Computed values

With r2SCAN+rVV10, we obtain for the reaction CH3* + H* → CH4(g) (recombinative desorption) at the two atoms of one dimer (Ga-CH3 and P-H) on GaP (001) (2x4 mixed-dimer reconstruction, otherwise clean) (A = 2.36 nm² per surface cell) (remark: the surface rearranged as it relaxed) a d(C–H) at the TS (bond formed) of 1.54 Å, a d(Ga–C) at the TS (bond cleaved) of 2.17 Å, a d(P–H) at the TS (bond cleaved) of 1.70 Å and a lower limit of the transition-state imaginary frequency of 1195 cm^-1.
With r2SCAN+rVV10//rev-vdW-DF2, we obtain for MoCp adsorbed on Mo(110) precovered with 10.7 O per nm² (in-plane cell area 1.12 nm²) (remark: the same calculation in rev-vdW-DF2 missed its lab check on clean surfaces; the layer has a lower arrangement that the search missed) an E_f [reference phases: Mo(s), CH4(g), H2(g)] of 5.47 eV.
With r2SCAN+rVV10, we obtain for the reaction [C6H5S]* + Ru(tmm)(CO)3 → [C6H5S]Ru(tmm)(CO)2* + CO (Ru(tmm)(CO)3 = tricarbonyl(trimethylenemethane)ruthenium) at a full inhibitor layer of benzenethiol (bound by PhSH → C6H5S* + ½ H2; 2.8 per nm²), less one molecule per cell, on clean TiN(100) (A = 1.78 nm² per cell) (remark: not checked against measurements; an unconfirmed saddle) a transition-state energy relative to the separated reactants of 0.65 eV.
Calculations on indium monophosphide in F-43m, #216 (sheared along [-1-12] on (111), cell otherwise free to relax) with DFT (r2SCAN) (remark: past the first instability in r2SCAN) yield a ρv² of the slowest elastic wave under 31.5% shear strain of -1.9 GPa.